According to ωB97X-D3(BJ), gaseous P(SiH3)3⁻ (doublet, anion of: tris(silyl)phosphine) (remark: the ion is at best metastable) has a minimum center–ligand bond length r(P–Si) of 2.196 Å, a longest center-to-ligand P–Si distance of 2.647 Å, a min ∠Si-P-Si of 85 ° and a maximum Si-P-Si angle of 94 °. According to rev-vdW-DF2, orthorhombic silicon phosphide (Cmc2₁) has a nearest P–Si separation of 2.276 Å and a d_min(Si-Si) of 2.347 Å. At the r2SCAN meta-GGA level, P substituting for Si at the (131) twin boundary in C54 TiSi₂ (2.74 at./nm² of solute, a < b < c) shows a nearest-neighbour P–Si spacing (minimum) of 2.48 Å, a nearest-neighbour P–Ti spacing (minimum) of 2.49 Å, a Bader charge qB of the P impurity of -1.33 e and a GB expansion along the plane normal, referenced to the clean GB of 0.03 Å.